Simulation summary

At the MACE-MPA-0+D3(BJ) (machine-learned potential) level, a neutral vacancy on the Cd sublattice (VCd) (site 2 of 2) in PbCd2Zn3Se6 (lead cadmium zinc selenide) (No. 8) (36-site supercell, all Δμ = 0 relative to the elemental phases) shows a formation energy of 1.7 eV.
At the WC level, neutral Ga on the P site (GaP) (site 1 of 2) in Ga2PAs (No. 160) (32-site supercell, all Δμ = 0 relative to the elemental phases) (remark: doubtful: it includes the strain energy of another functional's geometry) shows a formation energy of 2.1 eV.
According to DFT-PBEsol, a neutral Li vacancy (next to 8 Li) in Li3Sb (Fm-3m) (32-atom cell, Sb-rich) has a formation energy of 0.1 eV.
At the r2SCAN+rVV10 level, neutral Ru on the Ta site (RuTa) in intermetallic Ti2TaNbRu4 (No. 166) (32-site supercell, all Δμ = 0 relative to the elemental phases) (remark: doubtful: it includes the strain energy of another functional's geometry) shows a formation energy of 1.2 eV.
According to SevenNet-0 (machine-learned potential), neutral H at an interstitial site (H_i) in potassium tetraoxorhenate(VII) (No. 15) (24-site supercell, all Δμ = 0 relative to the elemental phases) has a formation energy of 0.5 eV.
According to DFT-PBE, neutral Mg on the Pt site (MgPt) in intermetallic Li2Mg4PtNi (No. 166) (32-site supercell, all Δμ = 0 relative to the elemental phases) has a formation energy of 2.8 eV.
According to DFT (LDA), neutral O at an interstitial site (O_i) in LaPd2Ge2 (lanthanum palladium germanide) (No. 139) (25-site supercell, all Δμ = 0 relative to the elemental phases) (remark: doubtful: it includes the strain energy of another functional's geometry) has a formation energy of -2.8 eV.
According to DFT-r2SCAN, neutral H at an interstitial site (H_i) in fcc copper (27-site supercell, all Δμ = 0 relative to the elemental phases) has a formation energy of 0.5 eV.
At the MACE-MPA-0 (machine-learned potential) level, a neutral vacancy on the Si sublattice (VSi) in willemite-II trisilicon tetranitride (28-atom host supercell, Si-rich regime) shows a formation energy of 10.9 eV.
According to PET-OMAD-S (machine-learned potential), neutral Si on the Ge site (SiGe) (site 3 of 11) in Ge11Si (No. 1) (36-atom host supercell, Si-rich regime) has a formation energy of 0.0 eV.
According to DFT (LDA), neutral Te on the Bi site (TeBi) in a sheet of BiSbTe3 (20-site supercell, all Δμ = 0 relative to the elemental phases) has a formation energy of 1.1 eV.
At the DFT-PBEsol level, a neutral vacancy on the O sublattice (VO) (3-fold site) in Na2Zn2O3 (sodium zinc oxide) (No. 14) (28-site supercell, all Δμ = 0 relative to the elemental phases) shows a formation energy of 3.7 eV.
According to DFT-PBEsol, neutral O at an interstitial site (O_i) in InGaPSb (No. 156) (36-site supercell, all Δμ = 0 relative to the elemental phases) (remark: doubtful: it includes the strain energy of another functional's geometry) has a formation energy of -2.4 eV.
At the MACE-MPA-0 (machine-learned potential) level, a neutral vacancy on the B sublattice (VB) in AlBN2 (No. 160) (28-site supercell, all Δμ = 0 relative to the elemental phases) shows a formation energy of 3.9 eV.
At the DFT-r2SCAN level, a neutral vacancy on the Sn sublattice (VSn) in SnSiO4 (No. 65) (in-plane biaxial strain of -1.5%, (010)-oriented ({110} in the tetragonal setting), supercell size 24 atoms, elemental reference states) (remark: doubtful: it includes the strain energy of another functional's geometry) shows a formation energy of 10.3 eV.
According to MACE-MPA-0 (machine-learned potential), a neutral vacancy on the O sublattice (VO) (4-fold site) in NbZrO4 (niobium zirconium oxide) (No. 115) ((001) biaxial strain ε = -2.4%, 24-atom cell, relative to the pure elements) has a formation energy of 4.3 eV.
At the DFT-PBEsol level, neutral interstitial O (O_i) in hexagonal yttrium(III) oxide (No. 164) (30-atom host supercell, O-rich regime) shows a formation energy of 0.4 eV.
At the DFT-PBEsol level, neutral Cu on the W site (CuW) in intermetallic WMoCuAl5 (No. 123) (32-site supercell, all Δμ = 0 relative to the elemental phases) shows a formation energy of 0.6 eV.
According to MACE-MPA-0 (machine-learned potential), a neutral Pt vacancy in SrPt2 (Fd-3m) (24-atom cell, Pt-rich) has a formation energy of 2.1 eV.
According to MACE-MPA-0 (machine-learned potential), a neutral vacancy on the Ge sublattice (VGe) (site 4 of 4) in SnGe4SeTe4 (No. 8) (30-site supercell, all Δμ = 0 relative to the elemental phases) (remark: doubtful: it includes the strain energy of another functional's geometry) has a formation energy of 0.0 eV.
At the DFT (LDA) level, neutral Hf on the Ge site (HfGe) in scheelite-type hafnium germanate (24-site supercell, all Δμ = 0 relative to the elemental phases) (remark: doubtful: it includes the strain energy of another functional's geometry) shows a formation energy of -5.3 eV.
At the MACE-MPA-0+D3(BJ) (machine-learned potential) level, neutral interstitial Se (Se_i) in Al6Se5S (No. 8) (36-site supercell, all Δμ = 0 relative to the elemental phases) shows a formation energy of -0.4 eV.
At the rSCAN level, a neutral Rb-on-K antisite in KRb2Au3Sb2 (R-3m) (32-atom cell, from the pure elements) (remark: doubtful: it includes the strain energy of another functional's geometry) shows a formation energy of -0.1 eV.
According to DFT (LDA), a neutral vacancy on the Zr sublattice (VZr) in ZrCuSiP (No. 129) (32-site supercell, all Δμ = 0 relative to the elemental phases) (remark: doubtful: it includes the strain energy of another functional's geometry) has a formation energy of 5.0 eV.
According to DFT-r2SCAN, a neutral vacancy on the Y sublattice (VY) in Y2PCl3 (No. 123) (24-site supercell, all Δμ = 0 relative to the elemental phases) has a formation energy of 5.8 eV.
According to DFT-PBEsol, a neutral Sn vacancy in rock-salt SnSe (Fm-3m) (32-atom cell, Se-rich) has a formation energy of 0.0 eV.
According to DFT (LDA), a neutral vacancy on the P sublattice (VP) in hexagonal gallium(III) phosphide (36-atom host supercell, Ga-rich regime) (remark: doubtful: it includes the strain energy of another functional's geometry) has a formation energy of 2.9 eV.
At the DFT-PBE level, a neutral Ge-on-Pt antisite in PtNiGeSi (P21/m) (32-atom cell, from the pure elements) shows a formation energy of 2.6 eV.
According to DFT-PBE, neutral Sb on the As site (SbAs) in Al2AsSb (No. 160) (28-site supercell, all Δμ = 0 relative to the elemental phases) has a formation energy of 0.5 eV.
At the DFT-r2SCAN level, a neutral F interstitial in galena (PbS) (Fm-3m) (32-atom cell, S-rich) (remark: doubtful: it includes the strain energy of another functional's geometry) shows a formation energy of -2.1 eV.
At the rev-vdW-DF2 level, a neutral H interstitial in ZrN (I4/mmm) (under -0.75% of biaxial strain in the (001) plane, 32-atom cell, Zr-rich) (remark: doubtful: it includes the strain energy of another functional's geometry) shows a formation energy of 1.4 eV.
According to DFT (LDA), a neutral vacancy on the Bi sublattice (VBi) in ScBiAl2O6 (scandium bismuth aluminum oxide) (No. 146) (40-site supercell, all Δμ = 0 relative to the elemental phases) (remark: doubtful: it includes the strain energy of another functional's geometry) has a formation energy of 6.3 eV.